Computed values

LAK run on ThB6 (Pm-3m), Zr substituting for Th, 1 in 4 (remark: doubtful: it includes the strain energy of another functional's geometry) finished: substitution energy = 2.4 eV
PBE+D3(BJ) run on ordered Ge₁.₅Si₁.₅N₄ (Pm, no. 6), point defect Sn_Si (site 2 of 3), 1 in 6 (remark: doubtful: it includes the strain energy of another functional's geometry) finished: substitution energy = 3.6 eV
revPBE+D3 run on β-Si3N4 (P63/m), S substituting for N (site 1 of 2), 1 in 24 (remark: doubtful: it includes the strain energy of another functional's geometry) finished: substitution energy = 5.5 eV
GGA-PBEsol run on BeTeO₄ (I4̄, no. 82), point defect In_Be, 1 in 5 finished: substitution energy = 3.2 eV
GGA-PBE run on ScInAlN₃ (P3m1, no. 156), point defect Sn_In, 1 in 4 (remark: doubtful: it includes the strain energy of another functional's geometry) finished: substitution energy = 1.2 eV
PBE+D3(BJ) run on ordered Ga₀.₅Al₀.₅N (C222, no. 21), point defect Pb_Al, under -0.5% of biaxial strain in the (110) plane ({100} on the underlying cubic axes), 1 in 8 (remark: doubtful: it includes the strain energy of another functional's geometry) finished: substitution energy = 6.1 eV
r²SCAN run on LuSi2NbO8 (I-4m2), Ga substituting for Si (site 1 of 2), 1 in 6 (remark: doubtful: it includes the strain energy of another functional's geometry) finished: substitution energy = 6.3 eV
r²SCAN+D3(BJ) run on BaH₂ (Pnma, no. 62), point defect Ca_Ba, 1 in 8 (remark: doubtful: it includes the strain energy of another functional's geometry) finished: substitution energy = 0.2 eV
GGA-PBEsol run on CrAlB3 (Cm), Ge substituting for B (site 2 of 3), 1 in 18 finished: substitution energy = 1.6 eV
MACE-MPA-0 (machine-learned potential) run on L12 Ni₃Mn, point defect Ga_Mn, 1 in 8 finished: substitution energy = -0.6 eV
MACE-MPA-0 (machine-learned potential) run on KMgAs (P6₃mc, no. 186), point defect Ga_Mg, 1 in 8 finished: substitution energy = 0.3 eV
r²SCAN run on LiPF₆ (R3̄, no. 148), point defect Nb_P, 1 in 4 finished: substitution energy = -3.3 eV
LDA run on Ca₂NCl (P3̄m1, no. 164), point defect S_N, 1 in 9 (remark: doubtful: it includes the strain energy of another functional's geometry) finished: substitution energy = 0.1 eV
SCAN run on A15 Ti₃Sb, point defect Pb_Sb, 1 in 8 (remark: doubtful: it includes the strain energy of another functional's geometry) finished: substitution energy = 0.9 eV
GGA-PBEsol run on InGa₂AlAs₄ (P1, no. 1), point defect Ge_Ga (site 2 of 2), 1 in 8 (remark: doubtful: it includes the strain energy of another functional's geometry) finished: substitution energy = 1.3 eV
SCAN run on Al7P2As5 (R3m), Mg substituting for Al (site 1 of 7), 1 in 21 (remark: doubtful: it includes the strain energy of another functional's geometry) finished: substitution energy = 1.0 eV
LDA run on TiMoC₂ (R3̄m, no. 166), point defect Cl_C, 1 in 14 (remark: doubtful: it includes the strain energy of another functional's geometry) finished: substitution energy = 0.9 eV
MACE-MPA-0 (machine-learned potential) run on Mg2STe (Cm), Bi substituting for Te, under +2.4% of biaxial strain in the (11-20) plane (on the ordered crystal's own axes), 1 in 8 finished: substitution energy = 2.4 eV
PBE+D3(BJ) run on TeI, point defect Cl_I (2-fold site) in a sheet, 1 in 16 finished: substitution energy = -0.2 eV
PET-OMat-S (machine-learned potential) run on Ti₅Al₂C₃ (R3̄m, no. 166), point defect Nb_Ti (site 1 of 3), 1 in 20 finished: substitution energy = 0.4 eV
LDA run on Hf₃CN₂ (P2/m, no. 10), point defect S_N (site 2 of 3), 1 in 8 (remark: doubtful: it includes the strain energy of another functional's geometry) finished: substitution energy = 3.2 eV
PET-OMat-S+D3(BJ) (machine-learned potential) run on SnWS3Se (P3m1), As substituting for Se, under -1% of biaxial strain in the (0001) plane, 1 in 4 finished: substitution energy = 1.2 eV
GGA-PBEsol run on BSb (F4̄3m, no. 216), point defect Ga_B, 1 in 27 finished: substitution energy = 0.3 eV
LDA run on Zr2GeSiO8 (P-4m2), Sb substituting for Zr, 1 in 4 finished: substitution energy = 8.3 eV